Simulation summary

metathesis reaction TaH2Cl3 + SiH4 → TaH3Cl2 + SiH3Cl in the gas phase by transition-state theory with Eckart tunneling on PBE0-D3(BJ)//ωB97X-D3(BJ) (remark: not checked against measurements) → log₁₀[k∞(100 °C)/(cm³ molec⁻¹ s⁻¹)] -23.7, log₁₀[k∞(200 °C)/(cm³ molec⁻¹ s⁻¹)] -21.5, log₁₀[k∞(300 °C)/(cm³ molec⁻¹ s⁻¹)] -20.1, log₁₀[k∞(400 °C)/(cm³ molec⁻¹ s⁻¹)] -19.0
gas-phase ligand exchange Ti(N(CH3)2)4 + BCl3 → Ti(N(CH3)2)3Cl + BCl2N(CH3)2 by transition-state theory with Eckart tunneling on ωB97M-V//ωB97X-D3(BJ) (remark: not checked against measurements; in ωB97M-V at 300 °C it's limited by collisions, so only an upper bound; overstated, as the saddle lies below the reactants) → log₁₀[k∞(100 °C)/(cm³ molec⁻¹ s⁻¹)] -9.6, log₁₀[k∞(200 °C)/(cm³ molec⁻¹ s⁻¹)] -9.5, log₁₀[k∞(300 °C)/(cm³ molec⁻¹ s⁻¹)] -9.5, log₁₀[k∞(400 °C)/(cm³ molec⁻¹ s⁻¹)] -9.5
gas-phase oxidative addition of Si2H6 to RhCl3 to form Rh(SiH3)2Cl3 by transition-state theory with Eckart tunneling on r²SCAN-D4//ωB97X-D3(BJ) (remark: the same calculation in ωB97M-V missed its lab check on rates; in ωB97M-V at 300 °C it's limited by collisions, so only an upper bound; a ground state's spin is unsure; one step's saddle wasn't found in DFT; needs a change of spin, so may be far slower; overstated, as the saddle lies below the reactants; may be far slower at low pressure; a path in another spin may be far faster) → log10 of the HPL rate coefficient (cm³ molecule⁻¹ s⁻¹) on the triplet PES at 100 °C -9.5, log10 of the HPL rate coefficient (cm³ molecule⁻¹ s⁻¹) on the triplet PES at 200 °C -9.4, log10 of the HPL rate coefficient (cm³ molecule⁻¹ s⁻¹) on the triplet PES at 300 °C -9.4, log10 of the HPL rate coefficient (cm³ molecule⁻¹ s⁻¹) on the triplet PES at 400 °C -9.4
the gas-phase protolysis B(CH3)2(OCH3) + CH3OH → B(CH3)(OCH3)2 + CH4 by transition-state theory with Eckart tunneling on PW6B95-D3(BJ)//ωB97X-D3(BJ) (remark: the same calculation in ωB97M-V missed its lab check on rates) → log₁₀[k∞(100 °C)/(cm³ molec⁻¹ s⁻¹)] -31.3, log₁₀[k∞(200 °C)/(cm³ molec⁻¹ s⁻¹)] -28.0, log₁₀[k∞(300 °C)/(cm³ molec⁻¹ s⁻¹)] -25.7, log₁₀[k∞(400 °C)/(cm³ molec⁻¹ s⁻¹)] -24.0
the gas-phase protolysis WBr5 + HCOOH → W(HCOO)Br4 + HBr by transition-state theory with Eckart tunneling on r²SCAN-D4//ωB97X-D3(BJ) (remark: the same calculation in ωB97M-V missed its lab check on rates; strong spin-orbit coupling is left out) → log₁₀[k∞(100 °C)/(cm³ molec⁻¹ s⁻¹)] -15.9, log₁₀[k∞(200 °C)/(cm³ molec⁻¹ s⁻¹)] -15.6, log₁₀[k∞(300 °C)/(cm³ molec⁻¹ s⁻¹)] -15.4, log₁₀[k∞(400 °C)/(cm³ molec⁻¹ s⁻¹)] -15.2
gas-phase proton-transfer reaction Rh(NH2)2F4 + NH3 → Rh(NH2)3F3 + HF by transition-state theory with Eckart tunneling on PW6B95-D3(BJ)//ωB97X-D3(BJ) (remark: the same calculation in ωB97M-V missed its lab check on rates; needs a change of spin, so may be far slower) → log₁₀(k∞/cm³ molecule⁻¹ s⁻¹) at 100 °C for the quartet pathway -16.2, log₁₀(k∞/cm³ molecule⁻¹ s⁻¹) at 200 °C for the quartet pathway -15.4, log₁₀(k∞/cm³ molecule⁻¹ s⁻¹) at 300 °C for the quartet pathway -14.8, log₁₀(k∞/cm³ molecule⁻¹ s⁻¹) at 400 °C for the quartet pathway -14.4
gas-phase ligand exchange Hf(N(CH3)2)3Cp + Al(CH3)3 → Hf(N(CH3)2)2(CH3)Cp + Al(N(CH3)2)(CH3)2 by transition-state theory with Eckart tunneling on PW6B95-D3(BJ)//ωB97X-D3(BJ) (remark: not checked against measurements; part of the path wasn't followed, so the barrier may be higher; overstated, as the saddle lies below the reactants) → log₁₀[k∞(100 °C)/(cm³ molec⁻¹ s⁻¹)] -13.5, log₁₀[k∞(200 °C)/(cm³ molec⁻¹ s⁻¹)] -14.1, log₁₀[k∞(300 °C)/(cm³ molec⁻¹ s⁻¹)] -14.4, log₁₀[k∞(400 °C)/(cm³ molec⁻¹ s⁻¹)] -14.6
gas-phase reaction Si(CH3)3(OCH3) + SiCl(OSiH3)3 → SiCl(CH3)3 + Si(OCH3)(OSiH3)3, second reactant: a molecular model of a chloride; surface modeled: silica by transition-state theory with Eckart tunneling on PW6B95-D3(BJ)//ωB97X-D3(BJ) (remark: not checked against measurements; part of the path wasn't followed, so the barrier may be higher; a lower saddle may exist) → log₁₀[k∞(100 °C)/(cm³ molec⁻¹ s⁻¹)] -30.8, log₁₀[k∞(200 °C)/(cm³ molec⁻¹ s⁻¹)] -27.9, log₁₀[k∞(300 °C)/(cm³ molec⁻¹ s⁻¹)] -25.9, log₁₀[k∞(400 °C)/(cm³ molec⁻¹ s⁻¹)] -24.5
gas-phase oxidative addition of CH4 to Ru(CH2CHCHCH2)(CO)2 to form RuH(CH2CHCHCH2)(CH3)(CO)2 by transition-state theory with Eckart tunneling on PW6B95-D3(BJ)//ωB97X-D3(BJ) (remark: the same calculation in ωB97M-V missed its lab check on rates; may be far slower at low pressure) → log₁₀[k∞(100 °C)/(cm³ molec⁻¹ s⁻¹)] -23.8, log₁₀[k∞(200 °C)/(cm³ molec⁻¹ s⁻¹)] -21.6, log₁₀[k∞(300 °C)/(cm³ molec⁻¹ s⁻¹)] -20.1, log₁₀[k∞(400 °C)/(cm³ molec⁻¹ s⁻¹)] -19.0
the gas-phase protolysis WH2Cp2 + CH3SH → WH2(CH3S)Cp + CpH by transition-state theory with Eckart tunneling on PW6B95-D3(BJ)//ωB97X-D3(BJ) (remark: the same calculation in ωB97M-V missed its lab check on rates; part of the path wasn't followed, so the barrier may be higher) → log₁₀[k∞(100 °C)/(cm³ molec⁻¹ s⁻¹)] -34.9, log₁₀[k∞(200 °C)/(cm³ molec⁻¹ s⁻¹)] -30.6, log₁₀[k∞(300 °C)/(cm³ molec⁻¹ s⁻¹)] -27.8, log₁₀[k∞(400 °C)/(cm³ molec⁻¹ s⁻¹)] -25.8
gas-phase proton-transfer reaction AlCl2F + HCl → AlCl3 + HF by transition-state theory with Eckart tunneling on PW6B95-D3(BJ)//ωB97X-D3(BJ) (remark: the same calculation in ωB97M-V missed its lab check on rates; overstated, as the saddle lies below the reactants) → log₁₀[k∞(100 °C)/(cm³ molec⁻¹ s⁻¹)] -13.2, log₁₀[k∞(200 °C)/(cm³ molec⁻¹ s⁻¹)] -12.5, log₁₀[k∞(300 °C)/(cm³ molec⁻¹ s⁻¹)] -12.3, log₁₀[k∞(400 °C)/(cm³ molec⁻¹ s⁻¹)] -12.3
gas-phase reaction CoCp2 + C6H5OH → Co(OC6H5)Cp + CpH, second reactant: a molecular model of a phenolic hydroxyl; surface modeled: an oxidised carbon mask, or a resist by transition-state theory with Eckart tunneling on r²SCAN-D4//ωB97X-D3(BJ) (remark: not checked against measurements; needs a change of spin, so may be far slower; another path, which needs no crossing of spins, may set the rate) → log₁₀(k∞/cm³ molecule⁻¹ s⁻¹) at 100 °C for the quartet pathway -25.8, log₁₀(k∞/cm³ molecule⁻¹ s⁻¹) at 200 °C for the quartet pathway -23.4, log₁₀(k∞/cm³ molecule⁻¹ s⁻¹) at 300 °C for the quartet pathway -21.8, log₁₀(k∞/cm³ molecule⁻¹ s⁻¹) at 400 °C for the quartet pathway -20.7
gas-phase ligand exchange WOCl4 + CH3CH(CH3)OH → WO(CH3CH(CH3)O)Cl3 + HCl by transition-state theory with Eckart tunneling on PBE0-D3(BJ)//ωB97X-D3(BJ) (remark: the same calculation in ωB97M-V missed its lab check on rates; overstated, as the saddle lies below the reactants) → log₁₀[k∞(100 °C)/(cm³ molec⁻¹ s⁻¹)] -13.5, log₁₀[k∞(200 °C)/(cm³ molec⁻¹ s⁻¹)] -13.9, log₁₀[k∞(300 °C)/(cm³ molec⁻¹ s⁻¹)] -14.1, log₁₀[k∞(400 °C)/(cm³ molec⁻¹ s⁻¹)] -14.2
the gas-phase ligand exchange Cu(acac)2 + Al(CH3)3 → Cu(acac)(CH3) + Al(acac)(CH3)2, acac: acetylacetonate by transition-state theory with Eckart tunneling on PBE0-D3(BJ)//ωB97X-D3(BJ) (remark: not checked against measurements; overstated, as the saddle lies below the reactants) → log₁₀[k∞(100 °C)/(cm³ molec⁻¹ s⁻¹)] -16.8, log₁₀[k∞(200 °C)/(cm³ molec⁻¹ s⁻¹)] -16.6, log₁₀[k∞(300 °C)/(cm³ molec⁻¹ s⁻¹)] -16.4, log₁₀[k∞(400 °C)/(cm³ molec⁻¹ s⁻¹)] -16.2
the gas-phase ligand exchange SiH2(OCH3)2 + SiH4 → SiH3OCH3 + SiH3OCH3 by transition-state theory with Eckart tunneling on PBE0-D3(BJ)//ωB97X-D3(BJ) (remark: not checked against measurements; part of the path wasn't followed, so the barrier may be higher) → log₁₀[k∞(100 °C)/(cm³ molec⁻¹ s⁻¹)] -27.4, log₁₀[k∞(200 °C)/(cm³ molec⁻¹ s⁻¹)] -24.5, log₁₀[k∞(300 °C)/(cm³ molec⁻¹ s⁻¹)] -22.5, log₁₀[k∞(400 °C)/(cm³ molec⁻¹ s⁻¹)] -21.1
gas-phase proton-transfer reaction VOCl3 + HI → VOCl2I + HCl by transition-state theory with Eckart tunneling on r²SCAN-D4//ωB97X-D3(BJ) (remark: the same calculation in ωB97M-V missed its lab check on rates) → log₁₀[k∞(100 °C)/(cm³ molec⁻¹ s⁻¹)] -20.9, log₁₀[k∞(200 °C)/(cm³ molec⁻¹ s⁻¹)] -19.2, log₁₀[k∞(300 °C)/(cm³ molec⁻¹ s⁻¹)] -18.1, log₁₀[k∞(400 °C)/(cm³ molec⁻¹ s⁻¹)] -17.2
the gas-phase protolysis Mo(CH3O)F5 + CH3OH → Mo(CH3O)2F4 + HF by transition-state theory with Eckart tunneling on r²SCAN-D4//ωB97X-D3(BJ) (remark: the same calculation in ωB97M-V missed its lab check on rates) → log₁₀[k∞(100 °C)/(cm³ molec⁻¹ s⁻¹)] -20.0, log₁₀[k∞(200 °C)/(cm³ molec⁻¹ s⁻¹)] -19.0, log₁₀[k∞(300 °C)/(cm³ molec⁻¹ s⁻¹)] -18.4, log₁₀[k∞(400 °C)/(cm³ molec⁻¹ s⁻¹)] -17.9
reaction of Ta(CH3O)5 with SiH4 to form Ta(CH3O)4(SiH3) and CH3OH in the gas phase by transition-state theory with Eckart tunneling on ωB97M-V//ωB97X-D3(BJ) (remark: not checked against measurements) → log₁₀[k∞(100 °C)/(cm³ molec⁻¹ s⁻¹)] -32.6, log₁₀[k∞(200 °C)/(cm³ molec⁻¹ s⁻¹)] -28.5, log₁₀[k∞(300 °C)/(cm³ molec⁻¹ s⁻¹)] -25.9, log₁₀[k∞(400 °C)/(cm³ molec⁻¹ s⁻¹)] -24.0
gas-phase proton-transfer reaction RuCl4 + H2O2 → Ru(OOH)Cl3 + HCl by transition-state theory with Eckart tunneling on PW6B95-D3(BJ)//ωB97X-D3(BJ) (remark: the same calculation in ωB97M-V missed its lab check on rates; a ground state's spin is unsure; spin-contaminated; part of the path wasn't followed, so the barrier may be higher) → log₁₀[k∞(100 °C)/(cm³ molec⁻¹ s⁻¹)] -17.9, log₁₀[k∞(200 °C)/(cm³ molec⁻¹ s⁻¹)] -17.1, log₁₀[k∞(300 °C)/(cm³ molec⁻¹ s⁻¹)] -16.5, log₁₀[k∞(400 °C)/(cm³ molec⁻¹ s⁻¹)] -16.1
vapor-phase abstraction reaction of Zn(C2H5)2 with oxygen atoms producing Zn(C2H4)(C2H5) and OH by transition-state theory with Eckart tunneling on PW6B95-D3(BJ)//ωB97X-D3(BJ) (remark: in ωB97M-V at 300 °C it's limited by collisions, so only an upper bound; overstated, as the saddle lies below the reactants; the pair may be trapped as a complex) → log₁₀[k∞(100 °C)/(cm³ molec⁻¹ s⁻¹)] -9.2, log₁₀[k∞(200 °C)/(cm³ molec⁻¹ s⁻¹)] -9.2, log₁₀[k∞(300 °C)/(cm³ molec⁻¹ s⁻¹)] -9.1, log₁₀[k∞(400 °C)/(cm³ molec⁻¹ s⁻¹)] -9.1
gas-phase protolysis Ir(EtCp)(CO)2 + HCl → IrCl(CO)2 + EtCpH, EtCpH: 1-ethylcyclopentadiene by transition-state theory with Eckart tunneling on PW6B95-D3(BJ)//ωB97X-D3(BJ) (remark: the same calculation in ωB97M-V missed its lab check on rates; a lower saddle may exist) → log₁₀[k∞(100 °C)/(cm³ molec⁻¹ s⁻¹)] -29.9, log₁₀[k∞(200 °C)/(cm³ molec⁻¹ s⁻¹)] -26.5, log₁₀[k∞(300 °C)/(cm³ molec⁻¹ s⁻¹)] -24.2, log₁₀[k∞(400 °C)/(cm³ molec⁻¹ s⁻¹)] -22.6
gas-phase proton-transfer reaction SiHCl3 + PH3 → PH2SiHCl2 + HCl by transition-state theory with Eckart tunneling on r²SCAN-D4//ωB97X-D3(BJ) (remark: the same calculation in ωB97M-V missed its lab check on rates) → log₁₀[k∞(100 °C)/(cm³ molec⁻¹ s⁻¹)] -33.2, log₁₀[k∞(200 °C)/(cm³ molec⁻¹ s⁻¹)] -28.9, log₁₀[k∞(300 °C)/(cm³ molec⁻¹ s⁻¹)] -26.1, log₁₀[k∞(400 °C)/(cm³ molec⁻¹ s⁻¹)] -24.1
formation of ReCl4 and CH3Cl from ReCl5 and CH3 via gas-phase abstraction by transition-state theory with Eckart tunneling on PW6B95-D3(BJ)//ωB97X-D3(BJ) (remark: not checked against measurements; strong spin-orbit coupling is left out) → log₁₀[k∞(100 °C)/(cm³ molec⁻¹ s⁻¹)] -11.7, log₁₀[k∞(200 °C)/(cm³ molec⁻¹ s⁻¹)] -11.7, log₁₀[k∞(300 °C)/(cm³ molec⁻¹ s⁻¹)] -11.7, log₁₀[k∞(400 °C)/(cm³ molec⁻¹ s⁻¹)] -11.7
abstraction Rh(EtCp)(CO)2(g) + CH3(g) → Rh(cyclo[C(CH2CH2)CHCHCHCH])(CO)2(g) + CH4(g) by transition-state theory with Eckart tunneling on PBE0-D3(BJ)//ωB97X-D3(BJ) (remark: not checked against measurements) → log₁₀[k∞(100 °C)/(cm³ molec⁻¹ s⁻¹)] -18.3, log₁₀[k∞(200 °C)/(cm³ molec⁻¹ s⁻¹)] -17.5, log₁₀[k∞(300 °C)/(cm³ molec⁻¹ s⁻¹)] -16.8, log₁₀[k∞(400 °C)/(cm³ molec⁻¹ s⁻¹)] -16.3
gas-phase proton-transfer reaction TaH2I3 + H2 → TaH3I2 + HI by transition-state theory with Eckart tunneling on ωB97M-V//ωB97X-D3(BJ) (remark: this method missed its lab check on rates) → log₁₀[k∞(100 °C)/(cm³ molec⁻¹ s⁻¹)] -29.8, log₁₀[k∞(200 °C)/(cm³ molec⁻¹ s⁻¹)] -25.9, log₁₀[k∞(300 °C)/(cm³ molec⁻¹ s⁻¹)] -23.3, log₁₀[k∞(400 °C)/(cm³ molec⁻¹ s⁻¹)] -21.5
formation of Zn(CH3CH)(C2H5) and NH3 from Zn(C2H5)2 and NH2 via gas-phase abstraction by transition-state theory with Eckart tunneling on PBE0-D3(BJ)//ωB97X-D3(BJ) → log₁₀[k∞(100 °C)/(cm³ molec⁻¹ s⁻¹)] -13.3, log₁₀[k∞(200 °C)/(cm³ molec⁻¹ s⁻¹)] -13.2, log₁₀[k∞(300 °C)/(cm³ molec⁻¹ s⁻¹)] -13.1, log₁₀[k∞(400 °C)/(cm³ molec⁻¹ s⁻¹)] -12.9
the gas-phase oxidative addition Rh(MeCp) + CH3OH → RhH(CH3O)(MeCp) by transition-state theory with Eckart tunneling on PBE0-D3(BJ)//ωB97X-D3(BJ) (remark: the same calculation in ωB97M-V missed its lab check on rates; needs a change of spin, so may be far slower; another path, which needs no crossing of spins, may set the rate; may be far slower at low pressure) → log₁₀ k∞ at 100 °C (singlet PES, k∞ in cm³ molec⁻¹ s⁻¹) -15.7, log₁₀ k∞ at 200 °C (singlet PES, k∞ in cm³ molec⁻¹ s⁻¹) -15.7, log₁₀ k∞ at 300 °C (singlet PES, k∞ in cm³ molec⁻¹ s⁻¹) -15.6, log₁₀ k∞ at 400 °C (singlet PES, k∞ in cm³ molec⁻¹ s⁻¹) -15.5
gas-phase reaction Al(CH3CH(CH3)O)(CH3)2 + Si(OH)3(Si(OH)3) → Al(CH3CH(CH3)O)(Si(OH)3)(CH3) + Si(OH)3(CH3), second reactant: a molecular model of an oxygen vacancy, which is an Si-Si bond; surface modeled: silica by transition-state theory with Eckart tunneling on PW6B95-D3(BJ)//ωB97X-D3(BJ) (remark: not checked against measurements; the pair has a much lower bound form, so the molecule may stay on the site instead; another of the model's groups binds in the highest saddle, which may lie too low; a lower saddle may exist; overstated, as the saddle lies below the reactants) → log₁₀[k∞(100 °C)/(cm³ molec⁻¹ s⁻¹)] -18.9, log₁₀[k∞(200 °C)/(cm³ molec⁻¹ s⁻¹)] -18.9, log₁₀[k∞(300 °C)/(cm³ molec⁻¹ s⁻¹)] -18.9, log₁₀[k∞(400 °C)/(cm³ molec⁻¹ s⁻¹)] -18.8
gas-phase ligand exchange Rh(Me-amd)(CO)2 + SiH2Cl2 → RhCl(CO)2 + SiH2ClN(C(CH3)(NCH3))(CH3), Me-amd: N,N'-dimethylacetamidinate by transition-state theory with Eckart tunneling on ωB97M-V//ωB97X-D3(BJ) (remark: not checked against measurements; a lower saddle may exist) → log₁₀[k∞(100 °C)/(cm³ molec⁻¹ s⁻¹)] -19.2, log₁₀[k∞(200 °C)/(cm³ molec⁻¹ s⁻¹)] -18.6, log₁₀[k∞(300 °C)/(cm³ molec⁻¹ s⁻¹)] -18.2, log₁₀[k∞(400 °C)/(cm³ molec⁻¹ s⁻¹)] -17.9
the gas-phase ligand exchange Sn(CH3)4 + SiH3N(CH3)2 → Sn(N(CH3)2)(CH3)3 + SiH3CH3 by transition-state theory with Eckart tunneling on PBE0-D3(BJ)//ωB97X-D3(BJ) (remark: not checked against measurements) → log₁₀[k∞(100 °C)/(cm³ molec⁻¹ s⁻¹)] -39.2, log₁₀[k∞(200 °C)/(cm³ molec⁻¹ s⁻¹)] -34.3, log₁₀[k∞(300 °C)/(cm³ molec⁻¹ s⁻¹)] -31.1, log₁₀[k∞(400 °C)/(cm³ molec⁻¹ s⁻¹)] -28.8
formation of Pt(SiCl2CH3)(CH3)(CO)2 from Pt(CH3)2(CO)2 and SiCl2 via gas-phase insertion by transition-state theory with Eckart tunneling on ωB97M-V//ωB97X-D3(BJ) (remark: this method missed its lab check on rates; overstated, as the saddle lies below the reactants; may be far slower at low pressure) → log₁₀[k∞(100 °C)/(cm³ molec⁻¹ s⁻¹)] -15.4, log₁₀[k∞(200 °C)/(cm³ molec⁻¹ s⁻¹)] -15.4, log₁₀[k∞(300 °C)/(cm³ molec⁻¹ s⁻¹)] -15.4, log₁₀[k∞(400 °C)/(cm³ molec⁻¹ s⁻¹)] -15.4
the gas-phase ligand exchange CrO2Cl2 + SiH3N(CH3)2 → CrO2(N(CH3)2)Cl + SiH3Cl by transition-state theory with Eckart tunneling on ωB97M-V//ωB97X-D3(BJ) (remark: not checked against measurements) → log₁₀[k∞(100 °C)/(cm³ molec⁻¹ s⁻¹)] -20.7, log₁₀[k∞(200 °C)/(cm³ molec⁻¹ s⁻¹)] -19.7, log₁₀[k∞(300 °C)/(cm³ molec⁻¹ s⁻¹)] -19.1, log₁₀[k∞(400 °C)/(cm³ molec⁻¹ s⁻¹)] -18.6